Simulation summary

[DFT-LDA] Co2NiSi6 in Immm, at 10 GPa: density of states within about 0.2 eV of the Fermi level = 0.205 states/eV per atom
[DFT (PBE)] ZnCo3C (zinc cobalt carbide) in Pm-3m: density of states within about 0.2 eV of the Fermi level = 0.735 states/eV per atom, spin polarisation near the Fermi level = -58.37 %, largest spin moment on one atom = 0.397 μB, Drude plasma energy (mean over directions) = 2.932 eV, resistivity times mean free path, ρλ (mean over directions) = 14.10 10⁻¹⁶ Ω m²
[SCAN] YTe (yttrium telluride) in P-6m2, cell parameters taken from ZrTe: density of states within about 0.2 eV of the Fermi level = 1.169 states/eV per atom, mean Fermi velocity = 3.005 10⁵ m/s
[r2SCAN meta-GGA] VZrTiS6, sheet: density of states within about 0.2 eV of the Fermi level = 0.342 states/eV per atom, spin polarisation near the Fermi level = 95.57 %, largest spin moment on one atom = 1.167 μB
[DFT (PBE)] Co4HfZrSi4 (cobalt hafnium zirconium silicide) in C2/m, -2.4% (001) biaxial strain, out-of-plane dimension fixed: density of states within about 0.2 eV of the Fermi level = 0.520 states/eV per atom, energy relative to the unstrained cell = 22.57 meV/atom, mean in-plane stress, positive in tension = -12.20 GPa
[LAK] WC-type NbN in P-6m2, biaxially strained by -1.5% in the (0001) plane: density of states within about 0.2 eV of the Fermi level = 0.066 states/eV per atom
[DFT (PBE)] Nb-Ru compound Nb2Ru3 in R-3m: density of states within about 0.2 eV of the Fermi level = 1.147 states/eV per atom
[DFT-LDA] antiperovskite Co3SnC, biaxially strained by -1.2% in the (001) plane: density of states within about 0.2 eV of the Fermi level = 1.023 states/eV per atom, spin polarisation near the Fermi level = 9.93 %, largest spin moment on one atom = 0.352 μB
[DFT (PBE)] bcc Na: density of states within about 0.2 eV of the Fermi level = 0.468 states/eV per atom, mean Fermi velocity = 10.51 10⁵ m/s, shear modulus (Hill average) = 2.71 GPa, Young's modulus (Hill average) = 7.28 GPa, elastic constant C11 = 8.69 GPa, elastic constant C12 = 7.34 GPa [lab value: shear modulus = 2.53 GPa (bcc, 298 K), Young's modulus = 6.8 GPa (bcc, 298 K), C11 = 7 GPa (single crystal, 300 K), C12 = 6.1 GPa (single crystal, 300 K)]
[PBE+D4] Na5PF2 in P4/mmm, at 12 GPa (remark: doubtful): density of states within about 0.2 eV of the Fermi level = 0.105 states/eV per atom
[rSCAN] FePt2Cu in P4/mmm (remark: not the ground state): density of states within about 0.2 eV of the Fermi level = 0.626 states/eV per atom, mean Fermi velocity = 4.159 10⁵ m/s, spin polarisation near the Fermi level = -56.29 %, largest spin moment on one atom = 3.395 μB
[DFT (PBE)] Nb-Sn compound Nb3Sn in Pm-3m, 6 GPa: density of states within about 0.2 eV of the Fermi level = 0.997 states/eV per atom, mean Fermi velocity = 3.093 10⁵ m/s
[DFT (PBEsol)] B3 Ga1 N2 Sb2 in P3m1: density of states within about 0.2 eV of the Fermi level = 0.171 states/eV per atom
[DFT (PBEsol)] Mg4Ag3Au in Im-3m, -0.75% biaxial strain in the (001) plane (remark: doubtful): density of states within about 0.2 eV of the Fermi level = 0.293 states/eV per atom
[r2SCAN meta-GGA] Ru-Co-Ni-Al compound Ru2CoNiAl4 in Cmmm, biaxially strained by -1% in the (001) plane: density of states within about 0.2 eV of the Fermi level = 0.428 states/eV per atom, energy relative to the unstrained cell = 3.035 meV/atom, mean in-plane stress, positive in tension = -3.754 GPa
[PBE+SOC] Mo1 Nb1 S1 Se3 in P3m1, biaxially strained by +0.5% in the (0001) plane: density of states within about 0.2 eV of the Fermi level = 0.456 states/eV per atom